First-principles data

PhSH adsorbed on amorphous SiO2 with 4.1 Si-CH3 per nm², molecular adsorption, coverage 0.69 nm⁻²
functional: rev-vdW-DF2//r²SCAN+rVV10
remark: not checked against measurements; one small patch, and a learned potential made the glass
adsorption energy (negative if bound): -0.71 eV

Hf(NMe2)4 adsorbed on AlN(0001), with NH2 on three in four of the top Al atoms and NH3 on the rest, molecular adsorption, coverage 1.00 nm⁻²
functional: r²SCAN+rVV10
remark: not checked against measurements; the slab has an unscreened polarization field
adsorption energy (negative if bound): -0.77 eV

Mo(CO)6 adsorbed on O-precovered Mo(110) with 11.4 O atoms per nm², slab area 1.75 × 10⁻¹⁴ cm² per cell
functional: rev-vdW-DF2
remark: this method missed its lab check on clean surfaces; the layer rearranges into a higher form than its reference, and a lower one may exist; the layer has a lower arrangement that the search missed
adsorption energy (negative if bound): -1.23 eV
change in adsorption energy from the clean surface (positive if weaker): 3.46 eV

SiH2Cl2 on fluorinated α-Al2O3(0001), bridging F density 15.3 × 10¹⁴ cm⁻², molecular adsorption, coverage 0.73 nm⁻²
functional: RPA+rSE@PBEsol//r²SCAN+rVV10
remark: not checked against measurements
adsorption energy (negative if bound): -0.23 eV